DFT results

Compound; System; Functional; Remark; ¹⁷O Fermi contact term [MHz]; ¹⁷O HFC tensor principal value of least magnitude [MHz]; ¹⁷O hyperfine tensor eigenvalue of second-largest magnitude [MHz]; Largest-magnitude ¹⁷O A-tensor principal component [MHz]
low-density a-InGaZnO₄ model with ρ = 5.53 g·cm⁻³; "O atom (neighbours Ga at 1.81 Å (which has 4 O), Zn at 1.95 Å (4 O), In at 2.12 Å (4 O); 4.93 Å from the defect) at an O vacancy holding one H (charge 0; as H on metal; the missing O was bonded to 1 In, 1 Ga and 1 Zn; nearest metals Zn at 1.8 Å, In at 2.4 Å, Ga at 2.8 Å, In at 3.2 Å and Zn at 3.4 Å)"; HSE06 on r2SCAN geometries; "not checked against measurements; a learned potential made the glass; it may ionize in a larger cell; this form is never the stable one in HSE06"; -99.0; -84.0; -84.0; -130